Calculated properties

SrPdAuSi2 (space group F222) was studied in LDA, where its volume equals 18.3 Å³/atom. Within SevenNet-0 (machine-learned potential), ZnNaCs2F6 (space group No. 225) is found to have a lowest optical phonon at the zone centre (negative if imaginary) of 65.52 cm⁻¹. Within PET-MAD-S 1.6+D3(BJ) (machine-learned potential), SnHf2Se6 (space group No. 164) (+1.5% biaxial strain in the (0001) plane) is found to have a volume of 26.2 Å³/atom. iron disilicide (space group No. 225) was studied in SCAN, where its density of states within about 0.2 eV of the Fermi level equals 0.846 states/eV per atom and its mean Fermi velocity equals 4.257 10⁵ m/s. Within PBEsol+SOC, ordered Si0.375Ge0.625 (space group No. 38) (remark: doubtful: it includes the strain energy of another functional's geometry) is found to have a formation energy of 0.02 eV/atom. GaInCu2SeS3 (space group No. 8) was studied in PBEsol (remark: doubtful: the gap is so narrow that the bands may be crossed or inverted), where its theoretical band gap equals 0.13 eV. Zn5MgS3Se3 (space group No. 156) (+2.4% biaxial strain in the (0001) plane, other dimensions held) was studied in r2SCAN, where its energy relative to the unstrained cell equals 11.84 meV/atom and its mean in-plane stress, positive in tension equals 3.457 GPa. CdAg2SiSe3Te (space group No. 8) (+1.5% biaxial strain in the (100) plane) was studied in r2SCAN, where its energy relative to the unstrained cell equals 2.637 meV/atom and its mean in-plane stress, positive in tension equals 1.061 GPa. Within PBEsol, HfCoCuAl (space group Pmm2) (remark: without LO-TO splitting) is found to have a highest zone-center phonon of 350 cm-1. V2H (space group C222) was studied in r2SCAN, where its electron-phonon coupling constant λ equals 0.490 and its electrons' mean free path at 300 K equals 5.257 nm. Within optB88-vdW+U, CuSrO6I (space group No. 149) (+1.5% uniaxial strain along [1-100]) is found to have a magnetic moment of 0.22 μB/atom. YLa3S6 (space group No. 156) was studied in r2SCAN, where its formation energy equals -2.43 eV/atom. Hg4Pb2Se3S3 (space group No. 1) (+1% biaxial strain in the (001) plane) was studied in r2SCAN (remark: without LO-TO splitting), where its highest zone-center phonon equals 265 cm-1. chalcopyrite BeSiN2 (space group I-42d) (at 2.5 GPa) was studied in PBEsol, where its lowest optical phonon at the zone centre (negative if imaginary) equals 429.3 cm⁻¹, its mean lattice thermal conductivity at 300 K equals 202.6 W/(m K), its lattice thermal conductivity across the c axis at 300 K equals 192.3 W/(m K), its lattice thermal conductivity along the c axis at 300 K equals 223.2 W/(m K) and its mean lattice thermal conductivity at 300 K with a single isotope of each element equals 212.9 W/(m K). CsLi2Au3Br6 (space group C2/m) was studied in r2SCAN, where its density equals 5.035 g/cm³, its lattice constant a equals 7.721 Å, its lattice constant b equals 13.26 Å, its β of the conventional cell equals 104.8 ° and its mean distance from the Li site to its 6 nearest neighbours equals 2.771 Å. NiMnO2 (space group No. 65) (at 12 GPa) was studied in MN15-L (remark: doubtful), where its density of states within about 0.2 eV of the Fermi level equals 0.399 states/eV per atom, its spin polarisation near the Fermi level equals -36.80 % and its largest spin moment on one atom equals 4.485 μB. Within HISS, AuAgTi4Zr6 (space group No. 139) is found to have a volume of 20.3 Å³/atom. In2AgNi3Au2 (space group No. 21) was studied in SevenNet-0 (machine-learned potential), where its volume equals 16.0 Å³/atom. Within r2SCAN+SOC, ZnMg2Pd9 (space group No. 164) is found to have a formation energy of -0.41 eV/atom. InCaGe (space group No. 156) was studied in r2SCAN, where its resistivity from phonons at 300 K (along c) equals 64.66 μΩ cm, its electron-phonon coupling constant λ equals 1.052 and its electrons' mean free path at 300 K equals 3.756 nm. orthorhombic potassium cyanide (space group No. 59) was studied in r2SCAN, where its formation energy equals -0.41 eV/atom. In the lab, KCN (Fm-3m) shows a formation enthalpy of -113 kJ/mol (298 K). Within HISS, Zn2Pd3Mg3 (space group No. 71) (remark: doubtful: it relaxed to a cell whose proportions differ from the given one's by over 8%) is found to have a density of states within about 0.4 eV of the Fermi level of 0.231 states/eV per atom. Within SevenNet-0+D3(BJ) (machine-learned potential), GeAlSbSe (space group No. 156) (remark: without LO-TO splitting) is found to have a highest zone-center phonon of 376 cm-1. Within r2SCAN+rVV10, Co2BaGeP (space group No. 107) is found to have a theoretical band gap of 0.00 eV.